crystal  system  functional  remark  result
C2H4(a) → CH2CH(a) + H(a) on the Al-terminated (100) face of NiAl  -  optB88-vdW//rev-vdW-DF2  not checked against measurements  energy of reaction with all species adsorbed separately 0.10 eV
otherwise clean InAs(110)  reaction H* + H* → H2(g) (recombinative desorption) at two top atoms that face each other across a trough (In-H and As-H), 1.57 nm² cell  rev-vdW-DF2//r2SCAN+rVV10  not checked against measurements  E_rxn to fully separated products -0.50 eV; reaction energy to the adsorbed products, before desorption -0.56 eV; desorption energy of the gas-phase product 0.06 eV
Si2H6_ads + Br_ads → SiH3SiH2_ads + HBr_ads on mixed Si/Ti-terminated C54-TiSi2(131) (a < b < c)  -  RPBE//rev-vdW-DF2  not checked against measurements; an adsorbate has partly split  energy of reaction with all species adsorbed separately 1.08 eV
the reaction CNH* → NH* + C* on Al-terminated Ni2Al3(10-11)  -  r2SCAN+rVV10//rev-vdW-DF2  not checked against measurements  energy of reaction with all species adsorbed separately -1.78 eV
the reaction CO* → C* + O* on Si-terminated NiSi2(111) precovered with 15.6 Si per nm²  1.15 nm² cell  optB88-vdW//rev-vdW-DF2  not checked against measurements; the surface itself rearranges; an adsorbed state may be short-lived  energy of reaction with all species adsorbed separately -0.47 eV
reaction Rh(cyclo[CH2CHCHCHCHCH])(EtCp)* → Rh(EtCp)* + cyclo[CH2CHCHCHCHCH]* on Rh(100)  -  RPBE//rev-vdW-DF2  this method puts whole depositions too far uphill; an adsorbate's ring lies on the surface, and has nearly left its metal  energy of reaction with all species adsorbed separately -0.71 eV
reaction Al(hfac)(CH3)2* → Al(CH3)2* + hfac* on Al/Cu-terminated θ-CuAl2(101)  hfac: hexafluoroacetylacetonate  r2SCAN+rVV10//rev-vdW-DF2  this method puts whole depositions too far uphill; the surface itself rearranges  energy of reaction with all species adsorbed separately 0.68 eV
Si22C22O33H66 supercell representing low-k OSG (SiCOH) with one terminal methyl per Si  reaction Si-O + CH3OH → Si-OCH3 + H-O of one molecule with one Si-O bond, at one 1.63 Å bond picked as typical, with the attacked Si bonded to 3 O and 1 C, and the leaving O to 2 Si at an angle of 148° to the bond  PBE0-D3(BJ) on r2SCAN+rVV10 geometries  the same calculation in r2SCAN+rVV10 missed its lab check on reaction energies; the glass is a bond-switching model  reaction energy ΔE referenced to the isolated molecule and the bare glass, negative if favorable 0.17 eV
vitreous Hf2Si2O5N2  reaction Si-O + H2 → Si-H + H-O of one molecule with one Si-O bond, mean over 3 typical bonds  r2SCAN+rVV10  this method missed its lab check on reaction energies; a learned potential made the glass; the search is unsure in glasses with a metal; at some sites the attacked bond doesn't fully break  reaction energy ΔE referenced to the isolated molecule and the bare glass, negative if favorable 1.61 eV
reaction CuO(Cp)* → CuO* + (Cp)* on Cu(111)  -  r2SCAN+rVV10//rev-vdW-DF2  this method puts whole depositions too far uphill  energy of reaction with all species adsorbed separately 0.29 eV
pristine GaSb(110) surface  etch step (*Sb)2(*SbBr)GaBr → the surface without it + GaBr(g) (GaBr leaving; once the site has reacted with 1 Br2), 1.58 nm² cell  rev-vdW-DF2//r2SCAN+rVV10  not checked against measurements  energy of reaction with the products at infinite separation 1.43 eV; desorption energy of the volatile product 0.83 eV
amorphous Si3N4 functionalized with NH2 (4.3/nm²) and NH (4.3/nm²)  etch step (*N)2SiF2 + HF(g) + HF(g) → (*N)SiF3 + *NH + HF(g) (HF breaking the Si-N back bond, with a second HF as the proton's relay; once the site has reacted with 1 HF), at the Si that starts bonded to F at 1.59, F at 1.60, N at 1.71 and N at 1.73 Å, whose 1.71 Å bond breaks, 1.16 nm² cell  HSE06-D3(BJ)//r2SCAN+rVV10  not checked against measurements; one patch of a glass that a learned potential made; one site of one small amorphous model; the surface is metastable, as it has a lower form  energy of the separated products relative to the separated reactants for the best site found -1.39 eV
the reaction HCOOH* → COOH* + H* on Ru(0001) precovered with 2.0 CH2CHCHCH2 per nm²  1.02 nm² cell  r2SCAN+rVV10//rev-vdW-DF2  not checked against measurements  energy of reaction with all species adsorbed separately -0.98 eV
reaction Sc(Me-amd)(Cp)* → Sc(Me-amd)* + (Cp)* on Sc/Si-terminated ScSi(010) (axes c < a < b)  Me-amd: N,N'-dimethylacetamidinate  rev-vdW-DF2  this method puts whole depositions too far uphill  energy of reaction with all species adsorbed separately 1.22 eV
GaF3(01-12) at its fivefold site  ligand transfer F* + TiCl4 → Cl* + TiFCl3, which hands Cl to a top Ga atom (originally bonded to 5 F), 2.01 nm² cell  rev-vdW-DF2//r2SCAN+rVV10  not checked against measurements; the ligand ends on another atom  energy change from the most tightly bound state found to the separated products 1.23 eV
clean (10-10) facet of wurtzite-phase ZnO  reaction ZnEt* → Zn* + Et* (further dissociation; following ZnEt2 → ZnEt* + Et*; the grafted Zn is bonded to one O of the surface), 1.34 nm² cell  r2SCAN+rVV10  not checked against measurements  reaction energy 2.13 eV; reaction energy for forming the product at the most favorable site found 1.26 eV
Ta(CH3O)2(NH2)* → Ta(CH3O)(NH2)* + CH3O* on the N-terminated ε-TaN(10-11) surface  -  r2SCAN+rVV10//rev-vdW-DF2  this method puts whole depositions too far uphill  energy of reaction with all species adsorbed separately -0.37 eV
F-covered Si(110) with one adatom bound to each topmost Si  etch step (*Si)(*SiF)2SiF + Cl2(g) → (*Si)(*SiF)SiClF + *SiClF (Cl2 breaking the Si-Si chain bond), 1.25 nm² cell  r2SCAN+rVV10  not checked against measurements; other bonds change too  reaction energy from separated reactants to product at the most favorable site found -2.24 eV
AlH(CH3)2Cl + RuCl(CO)3 → Al(CH3)2Cl + RuHCl(CO)3 reaction with all species adsorbed on Al/Ru-terminated RuAl(110)  -  RPBE//rev-vdW-DF2  this method puts whole depositions too far uphill  energy of reaction with all species adsorbed separately -0.06 eV
borophosphosilicate glass with three B and two P to 14 Si (modelled as Si28B6P4O75)  reaction B-O + CH3OH → B-OCH3 + H-O of one molecule with one B-O bond, at one 1.36 Å bond picked as typical, with the attacked B bonded to 3 O, and the leaving O to 1 B and 1 Si at an angle of 124° to the bond  PBE0-D3(BJ) on r2SCAN+rVV10 geometries  the same calculation in r2SCAN+rVV10 missed its lab check on reaction energies; the glass is a bond-switching model  reaction energy ΔE referenced to the isolated molecule and the bare glass, negative if favorable 0.11 eV
the reaction cyclo[CH2CH2CH2CHCH]* → cyclo[CH2CH2CHCHCH]* + H* on Pt(111)  -  rev-vdW-DF2  not checked against measurements  energy of reaction with all species adsorbed separately -0.18 eV
the reaction MoO2Br* → MoOBr* + O* on Si-terminated Mo5Si3(110)  -  optB88-vdW//rev-vdW-DF2  this method puts whole depositions too far uphill  energy of reaction with all species adsorbed separately -0.39 eV
surface reaction TiCl4(ads) + Si(ads) → TiCl3(ads) + SiCl(ads) on Si/Ti-terminated Ti5Si3(0001)  -  rev-vdW-DF2  this method puts whole depositions too far uphill; the program warned about an electronic state  energy of reaction with all species adsorbed separately -0.82 eV
CH2N(ads) → CH2(ads) + N(ads) on CoSi2(110) with mixed Co/Si termination  -  optB88-vdW//rev-vdW-DF2  not checked against measurements  energy of reaction with all species adsorbed separately -0.28 eV